When W6C5 in C2/m (+1.5% uniaxial strain along [100]) is calculated with DFT (LDA), the N(E) within ~0.4 eV of E_F is 0.346 states/eV per atom and the σ (uniaxial, tension positive) is 7.831 GPa.
When VNbC2 in Imma is calculated with DFT-PBEsol, the N(E) within ~0.4 eV of E_F is 0.467 states/eV per atom and the total-energy difference E − E(ordered R-3m) is 19.91 meV per atom.
When NaMnVF6 in P42nm (-0.5% biaxial strain in the (001) plane) is calculated with DFT-PBEsol, the N(E) within ~0.4 eV of E_F is 0.457 states/eV per atom, the spin polarization near the Fermi level is 100 %, the maximum local spin moment is 4.414 μB, the E_strained − E_unstrained is 0.340 meV per atom and the average in-plane stress (σ_xx + σ_yy)/2 (tensile > 0) is -0.555 GPa.
We ran DFT-PBEsol on Hf6O in P-31c ((0001)-plane biaxial strain: +1%) and found that its N(E) within ~0.4 eV of E_F is 0.607 states/eV per atom, its E_strained − E_unstrained is 3.102 meV per atom and its average in-plane stress (σ_xx + σ_yy)/2 (tensile > 0) is 2.600 GPa.
When WSnS2Te2 in Imm2 is calculated with DFT-PBEsol, the N(E) within ~0.4 eV of E_F is 0.450 states/eV per atom.
When FePd (CuAuI type, P4/mmm) is measured, the ordered moment is 2.85 μB (for Fe). When FePd in R-3m (spins alternating (0001) planes) is calculated with DFT (r2SCAN), the N(E) within ~0.4 eV of E_F is 0.890 states/eV per atom and the maximum local spin moment is 3.129 μB.
We ran DFT-PBE on MnFe2Pd2Ni7 in Pmm2 and found that its N(E) within ~0.4 eV of E_F is 0.831 states/eV per atom, its spin polarization near the Fermi level is -44.49 % and its maximum local spin moment is 3.491 μB.
We ran vdW-DF-cx on Pt2Ge in Pnma (fixed Ni2Ge cell) and found that its N(E) within ~0.4 eV of E_F is 0.310 states/eV per atom.